[RPBE//r²SCAN+rVV10] F/α-cristobalite SiO2(101) at a coverage of 4.9 nm⁻², etch step (*O)2SiF2 + HCl(g) → (*O)SiClF2 + *OH (HCl breaking the Si-O back bond; once the site has reacted with 1 HF), 1.63 nm² cell (remark: r2SCAN+rVV10 missed its lab check on barriers): activation barrier (from the adsorbed state) = 1.53 eV, transition-state energy (relative to the separated reactants) = 1.64 eV, reverse barrier = 0.86 eV, overall barrier (largest rise from any state to a later one) = 1.64 eV
[DFT (r2SCAN)] β-Ga2O3 (C2/m), C on O's site next to interstitial H, charge +3, at a 3-fold site of O, C1 but nearly Cs symmetry, local vibrational mode: the highest of 5, mainly a stretch of C-H: isotope shift of the harmonic wavenumber (D in place of the defect's H) = -813.1 cm-1, harmonic H/D wavenumber ratio (D in place of the defect's H) = 1.362, isotope shift of the harmonic wavenumber (¹³C in place of ¹²C at the defect's C) = -8.6 cm-1
[PBEsol on HSE06 geometries] cubic O3Y2 (Ia-3), substitutional F impurity at the O site (FO), charge 0, spin 1/2, about C1 symmetry, nucleus: Y with 6 O at 2.24 to 2.37 Å, 3.72 Å from the atom with the most spin (remark: hardly checked against measurements for such a metal; this charge is never the stable one; the orbital term is left out, and may be large; the isotropic part lacks core polarization): isotropic ⁸⁹Y hyperfine coupling a = -22.6 MHz, axial ⁸⁹Y hyperfine coupling b (A∥ = a + 2b) = -2.43 MHz
[B2GP-PLYP-D3(BJ)//ωB97X-D3(BJ)] H⁻ production by DEA to gas-phase SeHI with SeI as the neutral fragment (remark: not checked against measurements): thermochemical threshold energy at 0 K = 2.33 eV
[PBE0-D3(BJ)//ωB97X-D3(BJ)] gas-phase SH⁺ formation via e⁻ + V(SH)4 → V(SH)3 + SH⁺ + 2e⁻ (remark: not checked against measurements): thermochemical threshold energy at 0 K = 12.92 eV
[DFT (r2SCAN)] bcc W(100) with an ordered adlayer of one H atom per primitive surface cell, primitive surface cell (remark: the bare face reconstructs in a wider cell; the layer's order was imposed): mean W-H bond length between added atoms and the substrate = 1.92 Å
[RPBE on PBEsol geometries] Ru (P63/mmc), interstitial B at the prismatic ⟨a⟩ edge dislocation, Burgers vector 1/3⟨11-20⟩, line along [0001], glide plane (1-100), one defect per 8.5 Å of line (remark: the same calculation in r2SCAN missed its lab check in other metals): binding energy to the dislocation (positive if they attract) = 1.90 eV
[r²SCAN+rVV10] wurtzite Al0.75Sc0.25N with Ga on 16.7% of the cation sites, (0001) film at +3% biaxial strain, one quasi-random Al28Sc12Ga8N48 cell, lowest unconstrained path found for polarization reversal in 48 formula units (remark: not checked against measurements): switching barrier = 59.8 meV per formula unit
[r²SCAN+rVV10//rev-vdW-DF2] reaction Al(acac)Cl2* → AlCl2* + acac* on Al-terminated θ-CuAl2(001), acac: acetylacetonate (remark: the same calculation in rev-vdW-DF2 missed its lab check; DFT didn't follow the whole path): energy of the transition state relative to the gas-phase reactant = -1.05 eV
[harmonic transition-state theory on RPBE//rev-vdW-DF2] the reaction cyclo[CH(SiI)CHCHCHCH]* → (Cp)* + SiI* on Ni-terminated δ-Ni2Si(100) (axes b < a < c): log10 of the forward rate constant in s⁻¹ (200 °C) = 7.1, log10 of the forward rate constant in s⁻¹ (300 °C) = 8.2, log10 of the forward rate constant in s⁻¹ (400 °C) = 9.0
[harmonic transition-state theory on optB88-vdW//rev-vdW-DF2] Al(CH3CH(CH2)CH3)2F* → Al(CH3CH(CH2)CH3)2* + F* on the Al/Rh-terminated RhAl(110) surface (remark: the same calculation in rev-vdW-DF2 missed its lab check on barriers): log10 of the forward rate constant in s⁻¹ (200 °C) = 4.1, log10 of the forward rate constant in s⁻¹ (300 °C) = 5.7, log10 of the forward rate constant in s⁻¹ (400 °C) = 6.9, log10 of the backward rate constant in s⁻¹ (300 °C, per site at unit coverages) = 9.6, log10 of the reaction probability per collision from the gas (300 °C) = 0.0
[r²SCAN ΔSCF on HSE06 geometries] Si3N4 on Si(001), Si atom (bonded to 1 H at 1.48 Å and 3 Si at 2.31 to 2.33 Å; bonded to the added H; 5.4 Å into the Si from the interface) at a Si vacancy with added 2 H (charge 0; 4.3 Å into the Si from the interface) in a stack (remark: atoms' shifts narrowly missed their lab check; one small model of the interface; the frozen core made Si's shifts 12% too large in test molecules): core-level Si 2p binding-energy shift (relative to the mean line inside the Si without the defect) = -0.14 eV